{"formula": "Ge2Ti2Te5", "sg": "P-3m1", "case": "-1% uniaxial strain parallel to [11-20]", "xc": "rev-vdW-DF2", "mean strain normal to the load axis [%]": 0.326}
{"formula": "Ga2InN3", "sg": "P-3m1", "case": "-1% uniaxial strain parallel to [11-20]", "xc": "PBE", "mean strain normal to the load axis [%]": 0.285}
{"formula": "HfTaN2", "sg": "P-6m2", "case": "+1.5% uniaxial strain along [0001]", "xc": "PBEsol", "mean strain normal to the load axis [%]": -0.321}
{"formula": "FeCoSi4", "sg": "R-3m", "case": "-2.4% uniaxial strain parallel to [1-100]", "xc": "PBEsol", "mean strain normal to the load axis [%]": 0.956}
{"formula": "ScNi6AsP3", "sg": "P-6m2", "case": "-1.2% uniaxial strain parallel to [0001]", "xc": "PBE", "mean strain normal to the load axis [%]": 0.382}
{"formula": "ordered Sn0.75Ge0.25Te", "sg": "R3m", "case": "-3.6% uniaxial strain parallel to [11-20]", "xc": "PBEsol", "mean strain normal to the load axis [%]": 1.260}
{"formula": "ordered In0.25Ga0.5Al0.25P", "sg": "P-4m2", "case": "+3% uniaxial strain parallel to [001]", "xc": "PBEsol", "mean strain normal to the load axis [%]": -0.954}
{"formula": "Ge2Bi2Te5", "sg": "R3m", "case": "-1.5% uniaxial strain parallel to [1-100]", "xc": "rev-vdW-DF2", "mean strain normal to the load axis [%]": 0.435}
{"formula": "Hf2NbO6", "sg": "P-3m1", "case": "-1.5% uniaxial strain parallel to [1-100]", "xc": "PBEsol", "mean strain normal to the load axis [%]": 0.602}
{"formula": "Pd6GeSi2", "sg": "P-6", "case": "-2.25% uniaxial strain along [0001]", "xc": "PBE", "mean strain normal to the load axis [%]": 0.936}
{"formula": "SrGa2", "sg": "P6/mmm", "case": "-3% uniaxial strain parallel to [1-100]", "xc": "r2SCAN", "mean strain normal to the load axis [%]": 0.464}
{"formula": "MnNi3", "sg": "P4/mmm", "case": "+0.8% uniaxial strain parallel to [001]", "xc": "PBE", "mean strain normal to the load axis [%]": -0.295}